Simulation summary

erbium-doped HfO2 in the polar Pca2_1 phase, Er on 6.25% of cation sites with compensating V_O on 1.56% of O sites, (111) film at -2% biaxial strain, one quasi-random Hf30Er2O63 cell by DFT-PBEsol (remark: not checked against measurements; 4f levels left out) -> calculated band-gap energy (counting any defect levels) 3.35 eV
otherwise hydrogen-terminated Ge(110) surface, reaction NH3(g) → NH2* + H* (dissociative adsorption) at two bonded surface atoms (bare Ge and bare Ge), 1.36 nm² cell by transition-state theory on r2SCAN+rVV10 (remark: this method missed its lab check on barriers) -> log10 of the reaction rate per free site in s⁻¹ from the gas at 1 Torr and 300 °C -0.1, log10 of the reaction rate per free site in s⁻¹ from the gas at 1 Torr and 400 °C 0.2, log10 of the reaction rate per free site in s⁻¹ from the gas at 1 Torr and 500 °C 0.5, log10 k (s⁻¹) for barrier crossing from the adsorbed state, 300 °C 1.0, log10 k (s⁻¹) for barrier crossing from the adsorbed state, 400 °C 2.7, log10 k (s⁻¹) for barrier crossing from the adsorbed state, 500 °C 4.0
BPSG oxide with atomic ratios B/Si = 3/14 and P/Si = 2/14 (simulation cell Si28B6P4O75), reaction P=O + NH3 → P(NH2)-OH of one molecule with one P=O bond, at one 1.46 Å bond picked for a low product, with the attacked P bonded to 4 O, and the double bond's O to 1 P by r2SCAN on r2SCAN+rVV10 geometries (remark: barely checked against measurements; the glass is a bond-switching model; probably about 0.2 eV too low, to judge by coupled cluster on molecules) -> reaction barrier measured from the free molecule and the empty glass 2.22 eV
the gas-phase abstraction NbF5 + SiCl3 → NbF4 + SiCl3F by r2SCAN-D4//ωB97X-D3(BJ) (remark: the same calculation in ωB97M-V missed its lab check on activation energies) -> enthalpy barrier at 298 K with respect to the free reactants on the doublet potential energy surface 1.3 kJ/mol
non-crystalline In–Ga–Zn oxide with [In]:[Ga]:[Zn] = 1:3:6, O atom (bonded to 2 Ga and 2 Zn at 1.85 to 2.28 Å), defect-free, quenched sample 1 by HSE06 on r2SCAN geometries (remark: such values missed their lab check; a learned potential made the glass) -> C_Q(¹⁷O) 4.12 MHz
MFM capacitor at V = 0 (film: Pca21 Hf0.5Zr0.5O2 (001), both electrodes: W (110)), 8 cation planes thick, ordered alloy, bcc W strained to fit the film, abrupt single-domain model, polarization counted from cubic fluorite, with 1/2 N added for each outermost cation at its top interface, at the top electrode by PBEsol with a finer k-mesh on r2SCAN+rVV10 geometries (remark: the same calculation in r2SCAN+rVV10 missed its lab check; includes any change in the interface's bonding) -> electron barrier change ΔΦn upon polarization switching (away from the electrode minus toward it) -0.06 eV
TiN (100), bare, reaction [C2H6N]* + Mo(PhEt)2 → [C2H6N]Mo(PhEt)* + PhEt (Mo(PhEt)2 = bis(ethylbenzene)molybdenum) at a full inhibitor layer of bis(dimethylamino)dimethylsilane (bound by SiMe2(NMe2)2 → SiC4H12N* + C2H6N*; 1.1 per nm²), 1.78 nm² cell by optB88-vdW//r2SCAN+rVV10 (remark: not checked against measurements; a structure isn't fully relaxed) -> ΔEr for non-interacting reactants going to non-interacting products -0.59 eV
the reaction NH2* → NH* + H* on Ru(0001) precovered with 5.9 NH per nm², 1.02 nm² cell by rev-vdW-DF2 (remark: this method missed its lab check on clean surfaces' barriers; the layer rearranges into a lower form than its reference; counts from the reactant's rearranged layer) -> barrier height from the adsorbed reactant to the transition state 0.94 eV
adlayer of dmap on Ni-terminated δ-Ni2Si(100) (axes b < a < c), 1.05 nm² cell, dmap: 1-dimethylamino-2-propoxide by RPBE//rev-vdW-DF2 (remark: not checked against measurements; a forced packing, past saturation) -> ΔEf per adsorbate at θ = 4.8 nm⁻² (ref. CH4(g), H2O(g), NH3(g), H2(g)) 7.03 eV
model native oxide of W: a-WO3, 4.1 OH nm⁻², reaction O-H* + Ru(EtCp)2 → O-Ru(EtCp)* + EtCpH (Ru(EtCp)2 = bis(ethylcyclopentadienyl)ruthenium), 1.46 nm² cell, gas at 10 Pa by transition-state theory on HSE06-D3(BJ)//r2SCAN+rVV10 (remark: r2SCAN+rVV10 missed its lab check on sticking probabilities; a lower path may exist; one patch of a glass that a learned potential made) -> Arrhenius activation energy for reaction from the adsorbed state (250 °C) 1.11 eV, log10 of the rate constant from the adsorbed state in s⁻¹ at 250 °C 2.1, log10 of the backward rate constant (s⁻¹) at 250 °C 11.8, log10 of the reaction probability at 250 °C -7.5
pristine W(110), (cyclopentadienyl)tris(dimethylamido)hafnium adsorbed on a full inhibitor layer of octylphosphonic acid (bound by OctPO3H2 → PC8H18O3* + ½ H2; 5.4 per nm²), 1.48 nm² cell, gas at 10 Pa by transition-state theory on rev-vdW-DF2//r2SCAN+rVV10 (remark: not checked against measurements; with estimated vibrations) -> log10 θeq of the intact molecule at 250 °C, neglecting reactions -11.0
Ga2O3 in the amorphous phase, Ga atom (bonded to 6 O; 2.50 Å from the defect) at interstitial H (charge +1; as a hydroxyl; nearest metals Ga at 2.4 Å, Ga at 2.5 Å, Ga at 2.6 Å, Ga at 2.6 Å and Ga at 2.7 Å) by LAK on r2SCAN geometries (remark: such values missed their lab check; a learned potential made the glass) -> quadrupole interaction constant C_Q of the ⁷¹Ga nucleus 9.1 MHz
H-terminated Si(111) (one H per top-layer Si atom), Cl atom (in ClMoO2; bonded to Mo) of the adsorbed product of the step Si-H* + MoO2Cl2 → Si-MoO2Cl* + HCl, coverage 0.87 per nm² by r2SCAN ΔSCF on r2SCAN+rVV10 geometries (remark: its lab check passed, but had no case like this; the product may have lower forms; less sure, as electrons probably drifted into a level that the hole pulls down) -> chlorine 2p3/2 ionisation energy referred to the adsorbate-free surface's vacuum level after calibration against a single measured line 204.11 eV
polar orthorhombic Hf0.5Zr0.5O2 with Ge substituting for 6.25% of the cations, (111) film at 0% biaxial strain, one quasi-random Hf15Zr15Ge2O64 cell, uniform polarization reversal with oxygen crossing the cation planes, through Pbcm by r2SCAN+rVV10 -> average relative displacement of anions and cations on polarization reversal 0.787 Å, average dynamical charge per anion along the switching path -2.04 e
a regular Ga-O bond near the interface of amorphous HfO2 on amorphous InGa3Zn2O8, 1.6 Å into the amorphous InGa3Zn2O8 from interface 2, total charge 0, reaction: among the atoms of Ga-O + H2, a step that breaks Ga-O, In-O, In-O, Hf-O, Hf-H and H-H and forms In-H, O-Hf and O-H by hybrid DFT (HSE06) (remark: one path at one site in one model; the reactants have a lower arrangement; not checked against measurements) -> ΔEIS vs. neutral site + H2(g) 0.92 eV
tetragonal Si2W (I4/mmm), C11b structure, in uniaxial strain normal to (001), lateral lattice held by DFT (r2SCAN) -> frequency of the softest non-translational phonon mode in a small supercell under 6% tensile strain (negative values denote imaginary modes) 3.07 THz, frequency of the softest non-translational phonon mode in a small supercell under 9% tensile strain (negative values denote imaginary modes) 1.61 THz
a-SiO2 with an OH site density of 4.1 sites/nm², reaction O-H* + Ru(EtCp)(dmpd) → O-Ru(EtCp)* + Hdmpd (Ru(EtCp)(dmpd) = (2,4-dimethylpentadienyl)(ethylcyclopentadienyl)ruthenium) at a full inhibitor layer of trimethoxy(propyl)silane (bound by Si(nPr)(OMe)3 + H* → SiC5H13O2* + CH4O; 2.8 per nm²), 1.45 nm² cell, gas at 10 Pa by transition-state theory on HSE06-D3(BJ)//r2SCAN+rVV10 (remark: not checked against measurements; from a constrained structure, not a true saddle; one patch of a glass that a learned potential made; the slab has a lower form; with estimated vibrations) -> Arrhenius activation energy for reaction from the adsorbed state (250 °C) 4.32 eV, log10 of the rate constant from the adsorbed state in s⁻¹ at 250 °C -28.3, log10 of the reaction probability at 250 °C -41.8
low-density a-InGaZnO4 (ρ = 5.53 g/cm³), O atom (bonded to 1 In, 1 Ga and 1 Zn; 1.81 Å from the defect) at interstitial H (charge +1; as a hydroxyl; nearest metals In at 2.6 Å, In at 2.6 Å, Ga at 2.8 Å, Zn at 3.1 Å and In at 3.1 Å) by DFT (r2SCAN) (remark: not checked against measurements; a learned potential made the glass; includes a lasting rearrangement of the glass; without the cell's charged background, about 0.2 eV higher per unit of positive charge; with the core hole its sign may differ) -> ΔEB(O 1s, initial state) with respect to the pristine-film O average 0.10 eV, initial-state O 1s core-level binding energy shift relative to the same atom in the defect-free structure 0.28 eV
MgSiO3 glass, reaction Mg-O + HF → Mg-F + H-O of one molecule with one Mg-O bond, at one 3.05 Å bond picked as typical, with the attacked Mg bonded to 5 O, and the leaving O to 2 Si at angles of 77° and 149° to the bond, in the product by r2SCAN+rVV10 (remark: a learned potential made the glass; other bonds change too; the attacked bond doesn't fully break) -> net charge on the attacked Mg by Bader partitioning 1.72 e, leaving O Bader charge -1.54 e, Bader charge of the molecule-derived F -0.88 e, transferred-H Bader charge 0.69 e
non-crystalline In–Ga–Zn oxide with [In]:[Ga]:[Zn] = 10:1:1, In atom (bonded to 5 O; 3.31 Å from the defect) at interstitial H (charge -1; as H on metal; nearest metals In at 1.9 Å, In at 2.2 Å, In at 2.6 Å, In at 3.2 Å and In at 3.3 Å) by LAK on r2SCAN geometries (remark: such values missed their lab check, which had only other elements; a learned potential made the glass; usually not the lowest form at this charge) -> nuclear quadrupole interaction constant C_Q(¹¹⁵In) -267 MHz
gas-phase bond fission of NbOF yielding NbF + O by r2SCAN-D4//ωB97X-D3(BJ) (remark: not checked against measurements) -> 0 K bond dissociation energy 7.54 eV
non-crystalline In–Ga–Zn oxide with [In]:[Ga]:[Zn] = 2:3:1, O atom (bonded to 1 In and 2 Ga at 1.85 to 2.15 Å), defect-free, quenched sample 1 by HSE06 on r2SCAN geometries (remark: such values missed their lab check; a learned potential made the glass) -> C_Q(¹⁷O) 5.18 MHz
gas-phase reaction Y(NiPr2)3 → Y(NiPr2)2 + NiPr2 by ωB97M(2)//PBE0-D3(BJ) (remark: not checked against measurements) -> BDE_298 373.7 kJ/mol
TiP-type AsZr, r2SCAN structure by DFT (r2SCAN) -> average Fermi velocity 4.82 ×10⁵ m/s
bare m-HfO2(-111) surface, ordered monolayer of the alcohol C18H38O (R-OH → RO* + H*, R = octadecyl, H* on a surface anion) by optB88-vdW on rev-vdW-DF2 geometries (remark: this kind of calculation missed its lab check; at one density or more, protons moved, so the layer isn't quite the equation's product) -> surface coverage giving the lowest energy per molecule, out of 2.29 and 4.58 2.29 molecules/nm²
gaseous WHF5, name: pentafluorohydridotungsten by CCSD(T)//ωB97X-D3(BJ) (remark: not checked against measurements) -> VIE 12.96 eV, adiabatic ionization energy (rearranged cation) 8.92 eV, vertical electron affinity EA_v 2.20 eV, adiabatic electron affinity (EA_a) 3.16 eV, vertical photodetachment energy of the anion 3.70 eV
amorphous ternary oxide containing gallium and zinc in a mole ratio of 1 to 2, Zn atom (bonded to 4 O; 2.98 Å from the defect) at an O vacancy holding one H (charge +1; as H on metal; the missing O was bonded to 4 Zn; nearest metals Zn at 1.8 Å, Zn at 2.0 Å, Zn at 2.5 Å, Zn at 3.0 Å and Ga at 3.0 Å) by LAK on r2SCAN geometries (remark: such values missed their lab check; a learned potential made the glass) -> nuclear quadrupole coupling constant C_Q of ⁶⁷Zn 23.0 MHz
bare Pnma-NiSi(010) (shortest cell edge along b), surface Ni atom (bonded to H and 4 Si, and to Si of the adsorbate; 0.2 Å above the adsorbate-free surface's top heavy atom) beside reacted trisilylamine (split into H7NSi3 (on Ni and Si), H (on Si) and H (on Ni)), coverage 0.89 per nm² by r2SCAN on r2SCAN+rVV10 geometries (remark: the thin slab distorts; the surface is metastable, as it has a lower form; other products may be lower) -> net Bader charge of the nickel atom in the ground state -0.51 e, final-state Bader charge of Ni, including the core-hole charge -0.15 e
pseudomorphic Mo on Ta(100) by r2SCAN+rVV10 (remark: this method missed its lab check on wetting) -> energy cost per film atom of growing monolayer 1 from strain-free bulk metal (negative when wetting is favoured) 0.18 eV, energy cost per atom of growing monolayer 2 from strain-free bulk metal 0.10 eV, energy cost per atom of growing monolayer 3 from strain-free bulk metal 0.21 eV, change in surface energy on adding the first monolayer, relative to the bulk metal 0.27 J/m², monolayer binding energy per adatom, relative to atoms in vacuum, for the first ML (> 0 if bound) 5.81 eV, energy of the substrate-capped first monolayer relative to the uncapped overlayer, per film atom -0.47 eV
gas-phase electron-impact dissociative ionization e + GaH3(CO) → GaH2(CO)⁺ + H + 2e by PBE0-D3(BJ)//ωB97X-D3(BJ) (remark: not checked against measurements) -> thermochemical reaction threshold ΔE(0 K) 9.89 eV
fluorinated rutile GeO2(110), with 5.6 terminal F and 5.6 bridging F per nm², etch step *GeF2 + HCl(g) → *GeF2-Cl + H (on 1 O) (HCl splitting its H-Cl bond), at a site with one Ge that starts bonded to O at 1.84, O at 1.84, O at 1.86, O at 1.86, F at 1.92 and F at 1.92 Å, 1.07 nm² cell by rev-vdW-DF2//r2SCAN+rVV10 (remark: not checked against measurements; sensitive to the slab's thickness) -> initial-state adsorption energy Ead (negative for binding) -0.23 eV
CH3COOH(aq) + SiF2(OH)(OSiH3)(aq) → SiF2(OH)(OC(O)(CH3))(aq) + SiH3(OH)(aq), undissociated molecules at 1 mol/L in pure water, no explicit solvent by DLPNO-CCSD(T)/CBS//B3LYP-D4 plus ωB97M-V/SMD solvation (remark: checked against only a few measurements) -> Gibbs free energy of reaction at 25 °C 35.8 kJ/mol